DFT results

formula	space group	functional	absorption cross section per unit volume of a small sphere in water from 400 to 700 nm [μm²/μm³]	absorption cross section per unit volume of a small sphere in water from 700 to 1350 nm [μm²/μm³]
Ru3CuAl4	Pmmm	r²SCAN	19	7.1